DFT results

When hexagonal Hf6SeS5 [P-62m] is calculated with DFT-r2SCAN, the mass per unit volume is 10.46 g/cc, the mean distance to the closest neighbouring atom is 2.604 angstrom, the unit cell dimension a is 5.808 angstrom, the c lattice constant is 7.120 angstrom, the mean Se–neighbor distance (6 nearest neighbors) is 2.683 angstrom and the mean S–neighbor distance (6 nearest neighbors) is 2.620 angstrom.